amorphous InGaZnO4 (cooled at 270 K/ps), In atom (bonded to 6 O at 2.06 to 2.30 Å), defect-free, quenched sample 2 by r2SCAN with semicore states (remark: such values missed their lab check, which had only other elements; a learned potential made the glass) -> C_Q(¹¹⁵In) 193 MHz
non-crystalline In–Ga–Zn oxide with [In]:[Ga]:[Zn] = 5:1:6, In atom (bonded to 4 O at 1.99 to 2.09 Å), defect-free, melt-quenched sample 3 by LAK on r2SCAN geometries (remark: such values missed their lab check, which had only other elements; a learned potential made the glass) -> C_Q(¹¹⁵In) 323 MHz
In2O3 (amorphous), In atom (bonded to 5 O; to 6 O without the defect; 3.49 Å from the defect) at interstitial H (charge -1; as a hydroxyl; nearest metals In at 2.4 Å, In at 2.5 Å, In at 2.6 Å, In at 2.8 Å and In at 3.1 Å) by LAK on r2SCAN geometries (remark: such values missed their lab check, which had only other elements; a learned potential made the glass; the structure isn't a minimum in HSE06; metals trap two of the electrons, and in HSE06 such forms are almost never as stable as charge +1; includes a lasting rearrangement of the glass) -> C_Q(¹¹⁵In) -150 MHz
non-crystalline In–Ga–Zn oxide with [In]:[Ga]:[Zn] = 2:1:1, In atom (bonded to 5 O; to 6 O without the defect; 3.83 Å from the defect) at interstitial H (charge -1; as H on metal; nearest metals In at 1.7 Å, Zn at 2.3 Å, Ga at 3.0 Å, In at 3.4 Å and In at 3.4 Å) by HSE06 on r2SCAN geometries (remark: such values missed their lab check, which had only other elements; a learned potential made the glass; usually not the lowest form at this charge) -> C_Q(¹¹⁵In) 146 MHz
non-crystalline In–Ga–Zn oxide with [In]:[Ga]:[Zn] = 4:2:3, In atom (neighbours O at 2.12, 2.14, 2.21, 2.28 and 2.37 Å; H at 1.82 Å; nearest metal Zn at 3.06 Å; 1.82 Å from the defect) at interstitial H (charge -1; as H on metal; nearest metals In at 1.8 Å, In at 2.0 Å, Ga at 2.1 Å, In at 2.6 Å and In at 3.5 Å) by LAK on r2SCAN geometries (remark: such values missed their lab check, which had only other elements; a learned potential made the glass; usually not the lowest form at this charge) -> C_Q(¹¹⁵In) -176 MHz, asymmetry parameter of the nuclear quadrupole interaction 0.87
non-crystalline In–Ga–Zn oxide with [In]:[Ga]:[Zn] = 10:1:1, In atom (bonded to 5 O and 1 H; to 6 O without the defect; 2.19 Å from the defect) at interstitial H (charge -1; as H on metal; nearest metals In at 1.9 Å, In at 2.2 Å, In at 2.6 Å, In at 3.2 Å and In at 3.3 Å) by r2SCAN meta-GGA (remark: such values missed their lab check, which had only other elements; a learned potential made the glass; usually not the lowest form at this charge) -> C_Q(¹¹⁵In) -255 MHz, asymmetry parameter of the nuclear quadrupole interaction 0.68
amorphous indium zinc oxide with an atomic In:Zn ratio of 5:1, In atom (neighbours O at 2.10, 2.16, 2.18, 2.25 and 2.61 Å; H at 1.91 Å; nearest metal In at 3.11 Å; 1.91 Å from the defect) at an O vacancy holding one H (charge +1; as H on metal; the missing O was bonded to 3 In; nearest metals In at 2.1 Å, In at 2.3 Å, In at 2.5 Å, In at 3.1 Å and In at 3.2 Å) by HSE06 on r2SCAN geometries (remark: such values missed their lab check, which had only other elements; a learned potential made the glass) -> C_Q(¹¹⁵In) -203 MHz, asymmetry parameter of the nuclear quadrupole interaction 0.29
non-crystalline In–Ga–Zn oxide with [In]:[Ga]:[Zn] = 4:1:1, In atom (bonded to 5 O; to 6 O without the defect; 2.43 Å from the defect) at an O vacancy holding one H (charge +1; as H on metal; the missing O was bonded to 3 In and 1 Zn; nearest metals In at 2.0 Å, In at 2.2 Å, Zn at 2.3 Å, In at 2.4 Å and Zn at 3.2 Å) by HSE06 on r2SCAN geometries (remark: such values missed their lab check, which had only other elements; a learned potential made the glass; the sign means little, as η is near 1) -> C_Q(¹¹⁵In) -92 MHz